First-principles data

Calculations on the reaction O-H* + Ru(EtCp)2 → O-Ru(EtCp)* + EtCpH (Ru(EtCp)2 = bis(ethylcyclopentadienyl)ruthenium) at a full inhibitor layer of butanethiol (bound by BuSH + OH* → C4H9S* + H2O; 3.1 per nm²), less one molecule per cell, on a-Ta2O5 (4.7 OH/nm²) (1.27 nm² supercell) with ωB97M-V//r2SCAN+rVV10 (remark: not checked against measurements; one patch of a glass that a learned potential made; the slab has a lower form) yield a final-state energy with products adsorbed, relative to reactants at infinite separation of -0.22 eV and a reaction energy from the separated reactants to the separated products of 1.09 eV.